compound  symmetry  theory  result
Cs₃B₃Se₁₀  P1̄, triclinic  r²SCAN+rVV10  effective hole mass along a direction 15° from the a axis 1.2 mₑ; hole effective mass at 21° from [11̄0] 2.3 mₑ; effective hole mass along a direction tilted 2° from the normal to the a–b plane 32 mₑ
ordered Mg₀.₇₅Zn₀.₂₅O  Pmmm, orthorhombic  r²SCAN  hole effective mass along [010] 0.86 mₑ; hole mass parallel to the c-axis 2.6 mₑ; hole effective mass along a 4.4 mₑ
CsAlH₅As₃O₁₂  Cc, monoclinic  r²SCAN  hole effective mass along a 1.8 mₑ
KLiPtBr6  P312  r²SCAN+rVV10  valence-band hole effective mass within the ab plane 4.7 mₑ; hole mass parallel to the c-axis 2.3 mₑ
LiMnTiO₄  C2/c, monoclinic  r²SCAN+U  hole effective mass along [010] 2.7 mₑ; hole effective mass at 5° from the normal to the bc plane 3.9 mₑ; hole effective mass at 5° from the c axis 5.9 mₑ
CuNpCl₆  C2/m, monoclinic  r²SCAN+rVV10  hole effective mass along [101] 4.7 mₑ; hole effective mass along [010] 19 mₑ; hole effective mass along [101̄] 23 mₑ
ordered Sn₀.₇₅Ge₀.₂₅Br₂  R3̄m, rhombohedral  r²SCAN+rVV10  valence-band hole effective mass within the ab plane 2.0 mₑ; hole mass parallel to the c-axis 1.4 mₑ
Li₄RuSiO₆  C2, monoclinic  r²SCAN  hole effective mass along a 3.4 mₑ; hole effective mass along [010] 3.6 mₑ; effective hole mass along the ab-plane normal 6.7 mₑ
SrPaO2N  I4/mcm  r²SCAN  valence-band hole effective mass within the ab plane 4.0 mₑ; hole mass parallel to the c-axis 0.38 mₑ
CaMnO2Cl  C2/m  r²SCAN+U  hole effective mass along [010] 2.4 mₑ; hole effective mass at 3° from [101] 17 mₑ
PtSBr₂  P1̄, triclinic  r²SCAN+rVV10  hole effective mass at 32° from [111] 0.72 mₑ; hole effective mass at 9° from [111̄] 2.4 mₑ; hole effective mass at 21° from [11̄0] 4.8 mₑ
CsTl₂AcBr₆  R3, rhombohedral  r²SCAN+rVV10  valence-band hole effective mass within the ab plane 1.3 mₑ; hole mass parallel to the c-axis 1.9 mₑ
Rb₂SrZn₂Se₄  C2/m, monoclinic  r²SCAN+rVV10  hole effective mass along [010] 0.35 mₑ; effective hole mass along the ab-plane normal 4.6 mₑ; hole effective mass along a 12 mₑ
C10H9NO3  P-1  r²SCAN+rVV10  effective hole mass along a direction 3° from the a axis 6.3 mₑ; effective mass of holes at 21° to the b-axis 7.1 mₑ; effective hole mass along a direction tilted 18° from the normal to the a–b plane 13 mₑ
MnSeO4·H2O  C2/c  r²SCAN+U  hole effective mass at 2° from [101̄] 5.1 mₑ; hole effective mass along [010] 8.0 mₑ; hole effective mass at 5° from [101] 9.7 mₑ
CsTlHgCl₄  P2₁/m, monoclinic  r²SCAN+rVV10  effective hole mass along a direction 4° from the a axis 1.1 mₑ; hole effective mass along [010] 4.0 mₑ; effective hole mass along a direction tilted 4° from the normal to the a–b plane 11 mₑ